{"compound": "Al1 As1 Ga1 N1", "space_group": "P3m1", "method": "r2SCAN+D3(BJ)", "electronic density of states near the Fermi level (within about 0.4 eV) [states/eV per atom]": 0.076}
{"compound": "Ga1 Mo4 Se8", "space_group": "F-43m", "method": "DFT (LDA)", "remark": "doubtful", "electronic density of states near the Fermi level (within about 0.4 eV) [states/eV per atom]": 0.387}
{"compound": "WPt2", "space_group": "Immm", "system": "neutral Pt-on-W antisite, 27-atom cell", "method": "DFT (r2SCAN)", "electronic density of states near the Fermi level (within about 0.4 eV) [states/eV per atom]": 0.579}
{"compound": "La5Sb3", "space_group": "P63/mcm", "method": "DFT-PBE", "remark": "doubtful", "electronic density of states near the Fermi level (within about 0.4 eV) [states/eV per atom]": 0.963}
{"compound": "GeSi2C2Sn", "space_group": "P3m1", "method": "DFT-PBE", "electronic density of states near the Fermi level (within about 0.4 eV) [states/eV per atom]": 0.118}
{"compound": "Hf1 O6 Ru1 Sr2", "space_group": "I4/m", "method": "DFT-PBE", "electronic density of states near the Fermi level (within about 0.4 eV) [states/eV per atom]": 0.284, "spin polarization near the Fermi level [%]": -69.80, "maximum local spin moment [μB]": 1.333}
{"compound": "Nb1 O4 W1", "space_group": "P-6m2", "system": "Bi at the Nb position (Bi_Nb), substitution level 1/4", "method": "vdW-DF-cx", "electronic density of states near the Fermi level (within about 0.4 eV) [states/eV per atom]": 0.072}
{"compound": "TaNbWSi6", "space_group": "P2", "system": "In substituting for Si (next to 1 Nb, 9 Si, 1 Ta and 3 W), 1 in 24", "method": "DFT (r2SCAN)", "electronic density of states near the Fermi level (within about 0.4 eV) [states/eV per atom]": 0.286}
{"compound": "As2 Ga3 N1", "space_group": "Cm", "method": "DFT (LDA)", "electronic density of states near the Fermi level (within about 0.4 eV) [states/eV per atom]": 0.059}
{"compound": "Sn3 Ti5", "space_group": "P63/mcm", "system": "neutral vacant Ti site (Va_Ti) (15-fold site), supercell of 32 atoms", "method": "DFT-PBEsol", "electronic density of states near the Fermi level (within about 0.4 eV) [states/eV per atom]": 0.922}
{"compound": "Pt2Ge", "space_group": "P31m", "method": "LAK", "electronic density of states near the Fermi level (within about 0.4 eV) [states/eV per atom]": 0.199}
{"compound": "C1 N2 Nb3", "space_group": "P-6m2", "system": "neutral vacant Nb site (Va_Nb) (next to 3 C and 3 N), supercell of 24 atoms", "method": "DFT-PBE", "electronic density of states near the Fermi level (within about 0.4 eV) [states/eV per atom]": 0.327}
{"compound": "α-Y", "system": "neutral vacancy (Va_Y), supercell of 36 atoms", "method": "DFT (LDA)", "electronic density of states near the Fermi level (within about 0.4 eV) [states/eV per atom]": 1.737}
{"compound": "As1 Mg3 P4 Sb1", "space_group": "P-43m", "method": "DFT-PBEsol", "electronic density of states near the Fermi level (within about 0.4 eV) [states/eV per atom]": 0.238, "highest zone-center phonon frequency of the computed cell [cm^-1]": 329.0}
{"compound": "CSi2", "space_group": "P3m1", "system": "neutral O interstitial, 24-atom cell", "method": "DFT (r2SCAN)", "remark": "doubtful: the cells may differ in a second way, such as a distortion that only some of them made, so their differences needn't come from the stated change", "electronic density of states near the Fermi level (within about 0.4 eV) [states/eV per atom]": 0.148}
{"compound": "Co1 Si1 Ti1", "space_group": "P31m", "system": "neutral vacant Co site (Va_Co), supercell of 27 atoms", "method": "DFT (r2SCAN)", "electronic density of states near the Fermi level (within about 0.4 eV) [states/eV per atom]": 0.623}